DFT results

crystal & symmetry & functional & remark & net magnetic moment μ [μ_B/atom] \\
\hline
orthorhombic BaZn$_{2}$As$_{2}$ & - & r2SCAN+rVV10 & - & 0.0 \\
Ca$_{2}$Al$_{3}$Ge & Cm & r2SCAN+rVV10 & - & 0.0 \\
MgBeSn$_{2}$P$_{4}$ & I$\bar{4}$ & B3LYP & - & 0.0 \\
Cu$_{2}$CdSiTe$_{2}$Se$_{2}$ & Fmm2 & r2SCAN+rVV10 & - & 0.0 \\
Mg$_{3}$NiO$_{4}$ & Pm$\bar{3}$m & r2SCAN+U & - & 0.0 \\
Heusler ScNi$_{2}$Al & - & DFT (PBEsol) & - & 0.0 \\
OsAs$_{12}$O$_{20}$ & I23 & r2SCAN meta-GGA & - & 0.0 \\
K3Tl4Te4 & Immm & DFT (PBEsol) & - & 0.0 \\
Tl2Ca3I8 & R-3m & r2SCAN+rVV10 & - & 0.0 \\
Er3Cu4Ge4 & Immm & r2SCAN meta-GGA & 4f moments left out & 0.0 \\
ZrNbC$_{2}$ & R$\bar{3}$m & r2SCAN meta-GGA & - & 0.0 \\
SnTe$_{5}$ & P2/m & r2SCAN+rVV10 & - & 0.0 \\
L12 ScIn$_{3}$ & - & r2SCAN meta-GGA & - & 0.0 \\
ThMnCo$_{4}$ & P$\bar{6}$m2 & r2SCAN meta-GGA & - & 1.5 \\
H6 Nd1 Rh3 & Cm & r2SCAN meta-GGA & 4f moments left out & 0.0 \\
CuHg2GaS4 & Cm & HSE06 hybrid DFT & - & 0.0 \\
Ga$_{2}$Ti$_{2}$O$_{7}$ & P$\bar{1}$ & r2SCAN meta-GGA & - & 0.0 \\
Ba2Ca2Sb2O & I4/mmm & HSE06 hybrid DFT & - & 0.0 \\
ZrSnO$_{3}$ & R$\bar{3}$ & HSE06+D3 & - & 0.0 \\
Ca$_{2}$P$_{2}$Se$_{6}$ & P2$_{1}$/c & r2SCAN+rVV10 & - & 0.0 \\
ZrSnSe$_{4}$ & P2/m & rev-vdW-DF2 & - & 0.0 \\
CdGaAsS & Pmn21 & r2SCAN+rVV10 & - & 0.0 \\
Ca$_{2}$Cu$_{3}$Si$_{5}$ & P$\bar{4}$m2 & r2SCAN meta-GGA & - & 0.0 \\
9R-BaMnO$_{3}$ & - & r2SCAN+U & - & 0.0 \\